HSE06 hybrid DFT run on ordered InP0.5Sb0.5, (11-20) slab, film thickness ~9 Å, {110}-oriented with respect to the parent cubic axes, As in place of the outermost Sb finished: calculated direct gap Eg,dir = 1.401 eV
vdW-DF-C09 run on TaWS2Se2 [P-6m2], neutral Se vacancy, 24-atom cell, from the pure elements (remark: doubtful: it includes the strain energy of another functional's geometry) finished: ΔEf = 2.62 eV
DFT (PBEsol) run on Al2NP [R3m], (11-20) surface, 5.2 Å film finished: surface energy = 0.88 J/m2
DFT (PBE) run on CoPtPdNi [P4mm], (110) surface, 3.8 Å film finished: workfunction = 4.82 eV
DFT-LDA run on Ti6Ir7Al16 [Fm-3m], Sn substituting for Al (9-fold site), 1 in 16 (remark: doubtful: it includes the strain energy of another functional's geometry) finished: substitution energy E_sub = 1.14 eV
DFT (PBEsol) run on orthorhombic NbZrZn2 [Cmm2] finished: cell volume per atom = 16.5 Å³/atom
vdW-DF-cx run on tetragonal Pd4S [P-421c] finished: calculated band gap = 0.00 eV
DFT (PBEsol) run on rocksalt HfN finished: formation enthalpy = -1.95 eV/atom; vs experiment: formation enthalpy = -368.84 kJ/mol, or -1.9114 eV/atom (298 K)
r2SCAN meta-GGA run on orthorhombic CrAs (010) surface, film 7.2 angstroms in thickness (remark: doubtful: it includes the strain energy of another functional's geometry) finished: surface energy = 1.14 J/m2
rev-vdW-DF2 run on monoclinic ZrMoSe2Te2 [Pm], atomically thin sheet, number of layers: 1 finished: formation enthalpy = -0.57 eV/atom
vdW-DF run on Cs2AgInCl6 double perovskite, neutral point defect v_Cs, periodic cell with 30 atoms (remark: doubtful) finished: cell spin magnetic moment = 0.018 Bohr magnetons, maximum local spin moment = 0.006 Bohr magnetons
DFT (PBE) run on LaNiSi2 [Cmcm], (001) surface, 6.2 Å film finished: surface energy = 1.33 J/m2